DFT results

- Cs2Zn2AsP in P-3m1, 2 + 2 superlattice: DFT-PBEsol (remark: doubtful: the gap is so narrow that the bands may be inverted) electron band mass 0.33 m_0
- PNBrCl in Cm, 2 + 2 superlattice: HSE06+D3 electron band mass 2.12 m_0
- Li2Lu2Pd2SiGe in R3m, 1 + 1 superlattice: DFT (LDA) electron band mass 0.37 m_0
- AgAuAl2S4 in P3m1, 2 + 2 superlattice: DFT (r2SCAN) electron band mass 0.50 m_0
- PbSnSSe in Cm: r2SCAN+rVV10 electron band mass 0.24 m_0
- ZrGeO4 in I41/amd: DFT (r2SCAN) electron band mass 0.63 m_0
- 2H delafossite copper(I) gallium oxide: DFT-PBEsol electron band mass 0.47 m_0
- MgSe (magnesium selenide) in P42/mnm: DFT (r2SCAN) electron band mass 0.23 m_0
- Mg2Zn2SSe3 in P-421m, 2 + 2 superlattice: DFT (r2SCAN) electron band mass 0.19 m_0
- K2ScInO4 in P-3m1, 1 + 1 superlattice: DFT-PBEsol electron band mass 0.46 m_0
- SnPbO2 in Pm, 3 + 3 superlattice: DFT (LDA) electron band mass 0.33 m_0
- ZnCN2 (zinc carbodiimide) in R-3m: DFT-PBEsol electron band mass 0.69 m_0